[DFT-PBEsol] KSrCO3F [P-6m2, No. 187], +1.5% [0001] uniaxial strain: energy relative to the unstrained cell = 0.873 meV/atom, uniaxial stress, positive in tension = 1.406 GPa
[PET-OMat-S (machine-learned potential)] CoPdNi2 [Pmm2], +1.2% biaxial strain in the (010) plane: energy relative to the unstrained cell = 3.215 meV/atom, mean in-plane stress, positive in tension = 3.501 GPa
[PET-OMat-S (machine-learned potential)] alpha-Ga2O3 [R-3c], +2.4% biaxial strain in the (0001) plane, other dimensions held: energy relative to the unstrained cell = 17.15 meV/atom, mean in-plane stress, positive in tension = 10.73 GPa
[SevenNet-0 (machine-learned potential)] K6TaNbSe16 [C2], -2% biaxial strain in the (001) plane: energy relative to the unstrained cell = 0.605 meV/atom, mean in-plane stress, positive in tension = -0.161 GPa
[SCAN] cubic perovskite KTaO3, -3.6% (001) biaxial strain: energy relative to the unstrained cell = 60.12 meV/atom, mean in-plane stress, positive in tension = -23.53 GPa
[WC] cubic BaTiO3 [Pm-3m, No. 221], -1% (001) biaxial strain: energy relative to the unstrained cell = 2.933 meV/atom, mean in-plane stress, positive in tension = -3.870 GPa
[MACE-MPA-0 (machine-learned potential)] Si7C [C2/m, No. 12], +1.5% (001) biaxial strain: energy relative to the unstrained cell = 3.829 meV/atom, mean in-plane stress, positive in tension = 2.276 GPa
[PET-OMat-S (machine-learned potential)] SrMnSbF [P4/nmm, No. 129], +3% [001] uniaxial strain: energy relative to the unstrained cell = -165.4 meV/atom, uniaxial stress, positive in tension = 3.872 GPa